Calculated properties

With hybrid DFT (HSE06), we obtain for cubic Sc2O3 (Ia-3) an ε_inf of 3.91, a refr. index of 1.98, a linear birefringence of 0.000, a normal-incidence reflectivity from ε∞ of 0.108 and an electronic polarizability of 6.99 Å³ per formula unit. Measurements on it find an electronic permittivity of 4 (from n squared) and a refractive index of 1.9943 (cubic, at 589 nm).
With hybrid DFT (HSE06), we obtain for orthorhombic SrMg2VF8 (Cmmm, no. 65) an ε_inf of 2.06, a refr. index of 1.44, a linear birefringence of 0.042, a normal-incidence reflectivity from ε∞ of 0.032 and an electronic polarizability of 9.86 Å³ per formula unit.
Calculations on orthorhombic Cu(PF6)F (Imma, no. 74) with hybrid DFT (HSE06) yield an ε_inf of 1.92, a refr. index of 1.39, a linear birefringence of 0.066, a normal-incidence reflectivity from ε∞ of 0.026 and an electronic polarizability of 6.54 Å³ per formula unit.
With r²SCAN+U and HSE06, we obtain for Ca2MnNbO6 (P21/c) an ε_inf of 4.81, a phonon contribution to the static permittivity of 24.6, a refr. index of 2.19, a linear birefringence of 0.080, a normal-incidence reflectivity from ε∞ of 0.140 and an electronic polarizability of 15.6 Å³ per formula unit.
With r²SCAN and r²SCAN+rVV10, we obtain for rhombohedral Bi2Ge2Te5 (R3m, no. 160) an ε_inf of 30.8, a phonon contribution to the static permittivity of 27.0, a refr. index of 5.55, a linear birefringence of 1.113, a normal-incidence reflectivity from ε∞ of 0.482 and an electronic polarizability of 61.9 Å³ per formula unit.
With hybrid DFT (HSE06), we obtain for SrZn(SeO4)2 (R-3) an ε_inf of 3.05, a refr. index of 1.75, a linear birefringence of 0.044, a normal-incidence reflectivity from ε∞ of 0.074 and an electronic polarizability of 14.9 Å³ per formula unit.
Calculations on cubic lithium bismuthide (Fm-3m, no. 225) with hybrid DFT (HSE06) yield an ε_inf of 11.0, a refr. index of 3.32, a linear birefringence of 0.000, a normal-incidence reflectivity from ε∞ of 0.288 and an electronic polarizability of 13.8 Å³ per formula unit.
With DFT (r2SCAN), we obtain for hexagonal Nd3WO6(BO3) (P6_3, no. 173) an ε_inf of 4.15, a phonon contribution to the static permittivity of 10.4, a refr. index of 2.04, a linear birefringence of 0.019, a normal-incidence reflectivity from ε∞ of 0.117 and an electronic polarizability of 22.2 Å³ per formula unit.
With DFT (r2SCAN), we obtain for BaNb2N4 (Cc) an ε_inf of 5.87, a phonon contribution to the static permittivity of 8.67, a refr. index of 2.42, a linear birefringence of 0.199, a normal-incidence reflectivity from ε∞ of 0.173 and an electronic polarizability of 20.0 Å³ per formula unit.
With hybrid DFT (HSE06), we obtain for orthorhombic In2SnMoO8 (Cmmm, no. 65) an ε_inf of 4.88, a refr. index of 2.21, a linear birefringence of 0.298, a normal-incidence reflectivity from ε∞ of 0.142 and an electronic polarizability of 19.9 Å³ per formula unit.
With hybrid DFT (HSE06), we obtain for tetragonal Cu6TaNbTe8 (P-4m2, no. 115) an ε_inf of 8.23, a refr. index of 2.87, a linear birefringence of 0.000, a normal-incidence reflectivity from ε∞ of 0.233 and an electronic polarizability of 69.4 Å³ per formula unit.
Calculations on tetragonal Sr3O(CO4) (I4/mcm, no. 140) with DFT (r2SCAN) (remark: has imaginary modes) yield an ε_inf of 3.34, a refr. index of 1.83, a linear birefringence of 0.004, a normal-incidence reflectivity from ε∞ of 0.086, an electronic polarizability of 12.2 Å³ per formula unit and a max. polar LO freq. of 1066 cm^-1.
With r²SCAN and HSE06, we obtain for monoclinic barium hexahydroxocuprate(II) (Ba2Cu(OH)6) (P2_1/c, no. 14) an ε_inf of 2.99, a phonon contribution to the static permittivity of 7.85, a refr. index of 1.73, a linear birefringence of 0.032, a normal-incidence reflectivity from ε∞ of 0.071 and an electronic polarizability of 15.5 Å³ per formula unit.
Calculations on orthorhombic strontium pyrotantalate (Sr2Ta2O7) (Cmcm, no. 63) with DFT (r2SCAN) (remark: has imaginary modes) yield an ε_inf of 4.12, a refr. index of 2.03, a linear birefringence of 0.082, a normal-incidence reflectivity from ε∞ of 0.116, an electronic polarizability of 18.8 Å³ per formula unit and a max. polar LO freq. of 880 cm^-1.
With hybrid DFT (HSE06), we obtain for BiMoF6 (R-3) an ε_inf of 2.66, a refr. index of 1.63, a linear birefringence of 0.048, a normal-incidence reflectivity from ε∞ of 0.058 and an electronic polarizability of 11.0 Å³ per formula unit.
With hybrid DFT (HSE06), we obtain for zircon-type lutetium orthovanadate an ε_inf of 3.89, a refr. index of 1.97, a linear birefringence of 0.168, a normal-incidence reflectivity from ε∞ of 0.107 and an electronic polarizability of 8.96 Å³ per formula unit.
With hybrid DFT (HSE06), we obtain for tetragonal ScNbSi2O8 (I-4m2, no. 119) an ε_inf of 4.05, a refr. index of 2.01, a linear birefringence of 0.071, a normal-incidence reflectivity from ε∞ of 0.113 and an electronic polarizability of 15.0 Å³ per formula unit.
Calculations on Y2V2O7 (P-1) with r²SCAN+U and HSE06 yield an ε_inf of 4.41, a phonon contribution to the static permittivity of 8.45, a refr. index of 2.10, a linear birefringence of 0.521, a normal-incidence reflectivity from ε∞ of 0.126 and an electronic polarizability of 20.3 Å³ per formula unit.
With r²SCAN and HSE06, we obtain for hexagonal Gd3CdAlS7 (P6_3, no. 173) an ε_inf of 6.27, a phonon contribution to the static permittivity of 10.4, a refr. index of 2.50, a linear birefringence of 0.024, a normal-incidence reflectivity from ε∞ of 0.184 and an electronic polarizability of 39.7 Å³ per formula unit.
With hybrid DFT (HSE06), we obtain for marinite Li2Fe(SO4)2 an ε_inf of 2.45, a refr. index of 1.57, a linear birefringence of 0.016, a normal-incidence reflectivity from ε∞ of 0.049 and an electronic polarizability of 11.9 Å³ per formula unit.
Calculations on tetragonal Ba2AgCuSe2F2 (P-4m2, no. 115) with DFT (r2SCAN) (remark: has imaginary modes) yield an ε_inf of 5.23, a refr. index of 2.29, a linear birefringence of 0.327, a normal-incidence reflectivity from ε∞ of 0.153, an electronic polarizability of 24.1 Å³ per formula unit and a max. polar LO freq. of 344 cm^-1.
With DFT (r2SCAN), we obtain for rhombohedral Ba2LaSbO6 (R-3, no. 148) an ε_inf of 4.01, a phonon contribution to the static permittivity of 18.4, a refr. index of 2.00, a linear birefringence of 0.021, a normal-incidence reflectivity from ε∞ of 0.112 and an electronic polarizability of 19.3 Å³ per formula unit.
With hybrid DFT (HSE06), we obtain for Ba2LaWO6 (C2/m) an ε_inf of 4.56, a refr. index of 2.13, a linear birefringence of 0.090, a normal-incidence reflectivity from ε∞ of 0.131 and an electronic polarizability of 20.8 Å³ per formula unit.
Calculations on PdO2 (Pnnm) with DFT (r2SCAN) yield an ε_inf of 21.0, a phonon contribution to the static permittivity of 1.90, a refr. index of 4.59, a linear birefringence of 0.112, a normal-incidence reflectivity from ε∞ of 0.412 and an electronic polarizability of 6.51 Å³ per formula unit.